Simulation summary

Calculations on melilite-type Sr2MgGe2O7 with r2SCAN yield a mean Bader basin volume (Sr) of 17.5 Å³, a mean Bader basin volume (Mg) of 5.0 Å³, a mean Bader basin volume (Ge) of 8.3 Å³ and a mean Bader basin volume (O) of 17.3 Å³.